transition-state theory on HSE06-D3(BJ)//r2SCAN+rVV10 with a ωB97M-V cluster correction gives the etch step (*Si)GeBr3 → *SiBr + GeBr2(g) (GeBr2 leaving) on Si(111), with one H on each top Si atom (1.15 nm² cell) (remark: r2SCAN+rVV10 missed its lab check on barriers) a lg(k/s⁻¹) for passage over the barrier at 25 °C of -7.1, a lg(k/s⁻¹) for passage over the barrier at 250 °C of 1.5 and a lg(k/s⁻¹) for passage over the barrier at 600 °C of 6.0. HSE06+rVV10 on r2SCAN+rVV10 geometries gives lone Mg atom on a substrate-free h-BN monolayer having a divacancy (relaxed adsorbed position, 70 atoms per periodic cell of the sheet) a highest occupied level relative to vacuum on the atom side of -5.99 eV and a LUMO energy relative to the vacuum level on the atom's side of -2.31 eV. ωB97M-V//r2SCAN+rVV10 gives the ligand transfer O* + CF4 → O-CF3* + F*, which hands F to a top Hf atom (originally bonded to 6 O) on clean m-HfO$_{2}$(-111) (simulation cell with a 1.31 nm² cross-section parallel to the surface) (remark: not checked against measurements) a ΔE‡ relative to the adsorbed state of 2.27 eV, a transition state energy with respect to the separated reactants of 1.85 eV, a reverse barrier of 4.09 eV and a maximum energy climb along the reaction path, from any state to a later one of 2.27 eV. PBEsol on rescaled r2SCAN geometries predicts that O bound to the Al vacancy in ScAl (Pm-3m, No. 221) (O coordinated by 1 Al and 4 Sc, vacancy formation energy included, O from H$_{2}$O releasing H$_{2}$, removed Al referenced to elemental Al) (remark: not checked against measurements) has a solution energy without ZPE correction of -1.16 eV and a ZPE-corrected solution energy (ZPE from r2SCAN) of -1.38 eV. ωB97M-V//ωB97X-D3(BJ) predicts that the gas-phase dissociative ionization e⁻ + TaOCl → TaO⁺ + Cl + 2 e⁻ (remark: not checked against measurements; a ground state's spin is unsure; spin-contaminated; lacks the spin-orbit correction) has a thermodynamic threshold (T = 0 K) of 12.53 eV. rev-vdW-DF2 predicts that CH$_{3}$N(CH$_{3}$)CH$_{2}$CHN(C)CH$_{3}$ on the mixed aluminum/cobalt-terminated CoAl (110) surface (remark: this method missed its lab check) has a reaction energy to form it from the gases CH$_{4}$, NH$_{3}$ and H$_{2}$ of 5.34 eV. DFT-r2SCAN predicts that the 9 non-hydroxyl O atoms (those within 4 Å of the defect) at interstitial H (charge -1; as a hydroxyl; nearest metals Zn at 2.4 Å, Zn at 2.5 Å, In at 2.7 Å, In at 2.7 Å and In at 3.5 Å) in a-In-Zn-O (cation ratio In:Zn = 5:1) (remark: not checked against measurements; a learned potential made the glass; it may ionize in a larger cell; metals trap two of the electrons, and in HSE06 such forms are almost never as stable as charge +1; includes a lasting rearrangement of the glass; without the cell's charged background, about 0.2 eV higher per unit of positive charge) has an initial-state contribution to the mean oxygen 1s binding-energy shift from the same atoms in the absence of the defect of -0.14 eV. ωB97M-V//ωB97X-D3(BJ) gives the gas-phase dissociation AlMe(OSiMe3)⁻ → AlMe + OSiMe3⁻ (remark: not checked against measurements) an E$_{diss}$ at 0 K of 2.39 eV. B3LYP-D4/C-PCM gives the third intermediate in the aqueous cleavage of the Si-O bond of Si(OPO(OH)2)(OSiH3)2-OSiH3 (a cluster model of SiO2) by water (helped by H3PO4) (3 further explicit waters, etchant at 1 mol/L, associative path; at this point: adduct) a Si–O distance to the leaving group of 1.912 Å. rev-vdW-DF2 on r2SCAN+rVV10 geometries gives one HCl molecule in borophosphosilicate glass with a 3:2:14 molar ratio of boron to phosphorus to silicon (model composition Si$_{28}$B$_{6}$P$_{4}$O$_{75}$) (remark: not checked against measurements; the glass is a bond-switching model; for the intact gas, which may also react with the glass; in some cells the gas reacts beyond the saddle, or the top is approximate, as no saddle converged) a gas permeation barrier, taken as the maximum insertion energy along the easiest path through the glass with respect to the free gas (median of 5 supercells) of 0.99 eV and a median diffusion activation energy E$_{D}$ (5 cells, maximum along the most favourable pathway through the glass, measured from the most stable site) of 1.46 eV. HSE06 ΔSCF predicts that a Si atom (bonded to 3 O at 1.63 to 1.66 Å and 1 Si at 2.42 Å; 0.0 Å from the defect's centre; at the interface) at a Si dangling bond (backed by two O and one Si) (charge +1; at the interface) in a stack of SiO2 on Si(001) (model 2) (remark: atoms' shifts narrowly missed their lab check; one small model of the interface; the defect has rebonded away from its first site; the frozen core made Si's shifts 12% too large in test molecules) has a silicon 2p core-electron binding energy relative to its average inside the Si with the defect absent of 3.38 eV. r2SCAN molecular dynamics gives one impact of a neutral 25 eV H atom on monolayer of MoS2 (incident along the normal, on a line that passes 1.44 Å from S at the top and 1.89 Å from S at the top, slab at 0 K) (remark: not checked against measurements; one trajectory, not a mean) an exit angle of the transmitted H (from the normal) of 7 degrees and a scattering angle of the transmitted H (from its incident direction) of 7 degrees. HSE06 on r2SCAN geometries predicts that an O atom (bonded to 2 In and 1 Zn at 1.94 to 2.17 Å) in amorphous InGaZnO4 (cooled at 270 K/ps) (defect-free, quenched sample 8) (remark: such values missed their lab check; a learned potential made the glass) has a ¹⁷O quadrupolar coupling constant C_Q of 4.40 MHz. DFT-r2SCAN gives ZnO (P63mc) with Mo on 6.25% of the Zn sites (2.6×10²¹ cm⁻³) (periodic array of neutral dopants, at the undoped r2SCAN lattice, no spin-orbit coupling) (remark: not checked against measurements) a mean energy of the third-lowest majority-spin Mo d level in the conduction band (above the valence band edge) of 3.46 eV, a bottom of the third-lowest majority-spin Mo d level in the conduction band (above the valence band edge) of 3.03 eV, a top of the third-lowest majority-spin Mo d level in the conduction band (above the valence band edge) of 4.09 eV, a filling of the third-lowest majority-spin Mo d level in the conduction band of 0.0 % and a share on Mo of the third-lowest majority-spin Mo d level in the conduction band of 54 %. PBE0-D3(BJ)/SMD//B3LYP-D4 with 12 explicit outer waters predicts that the aqueous equilibrium [VOF4(H2O)]⁻ ⇌ [VOF4(OH)]²⁻ + H⁺ (remark: the same calculation in ωB97M-V/SMD missed its lab check; the method's mean absolute error on like measurements is 2.2 log units) has a −log₁₀ K$_{a}$ (T = 25 °C) of 6.9. RPBE//rev-vdW-DF2 predicts that H atom transfer from adsorbed PH$_{3}$ to the Si-terminated NiSi$_{2}$(111) surface, leaving PH$_{2}$* (remark: not checked against measurements) has an energy change of the surface reaction, each species adsorbed on its own of -0.65 eV.